* chromium interstitial in amorphous Si3N4, charge 0, mean over cells' lowest sites: r2SCAN (remark: this method missed its lab check; a learned potential made the glass; the guest binds to a flaw of the glass in some cells) distance from Cr to its nearest atom 1.99 Å